Si(100)-(2×1), with one H on each dimer atom, carrying the product of Si-H* + MoO2Cl2 → Si-MoO2Cl* + HCl (with one of its O inserted into a bond of the surface), reaction MoOCl(μ-O)* + H2 → MoHO(μ-O)* + HCl, 1.18 nm² of surface per supercell | r²SCAN+rVV10 (remark: not checked against measurements; the precursor's own reaction is doubtful) | by-product desorption energy: 0.58 eV
hydroxylated monoclinic ZrO2(-111), with 4.5 bridging OH per nm², carrying the product of O-H* + Mo(NMe2)4 → O-Mo(NMe2)3* + HNMe2, reaction Mo(NMe2)3* + H2 → MoH(NMe2)2* + HNMe2 (with further changes of bonds), 1.33 nm² of surface per supercell | HSE06-D3(BJ)//r²SCAN+rVV10 (remark: not checked against measurements; a structure isn't fully relaxed; other bonds change too; the precursor's own reaction is doubtful) | by-product desorption energy: 0.85 eV
TiN(111), with a full layer of O in the places of the next N, and H on one O in three, carrying the product of O-H* + CoCp2 → O-Co(C5H5)* + CpH, reaction Co(C5H5)* + H2 → CoH* + CpH, 0.93 nm² of surface per supercell | rev-vdW-DF2//r²SCAN+rVV10 (remark: not checked against measurements; the precursor's own reaction is doubtful; the reference surface isn't in its lowest form) | by-product desorption energy: 1.92 eV
amorphous Ta2O5 with 4.7 OH per nm², carrying the product of O-H* + Ru(acac)3 → O-Ru(acac)2* + Hacac, reaction Ru(acac)2* + H2 → RuH(acac)* + Hacac, 1.27 nm² of surface per supercell | optB88-vdW//r²SCAN+rVV10 (remark: not checked against measurements; one patch of a glass that a learned potential made; the slab has a lower form) | by-product desorption energy: 0.73 eV
amorphous SiO2 with 4.1 OH/nm², reaction O-H* + Mn(EtCp)2 → O-Mn(EtCp)* + EtCpH (Mn(EtCp)2 = bis(ethylcyclopentadienyl)manganese), 1.45 nm² of surface per supercell | ωB97M-V//r²SCAN+rVV10 (remark: not checked against measurements; one patch of a glass that a learned potential made; the slab has a lower form) | by-product desorption energy: 1.30 eV
amorphous HfO2 (6.7 OH/nm²) after the reaction Ru(dmbd)(CO)3 → Ru(dmbd)(CO)2* + CO, reaction Ru(dmbd)(CO)2* + H2 → Ru(dmbd)(CO)(H2)* + CO, 1.19 nm² of surface per supercell | optB88-vdW//r²SCAN+rVV10 (remark: not checked against measurements; one patch of a glass that a learned potential made; the precursor's own reaction is doubtful) | by-product desorption energy: 0.32 eV